According to MS2, W2Ru3Al (P4/mmm) (on the lattice of Ti2Ru3Al) has an electronic DOS in a window of about ±0.2 eV centered on the Fermi energy of 0.994 states/eV per atom.
At the HSE12 level, tetragonal lanthanum iron germanide LaFe2Ge2 (I4/mmm, #139) shows an electronic DOS in a window of about ±0.2 eV centered on the Fermi energy of 0.275 states/eV per atom.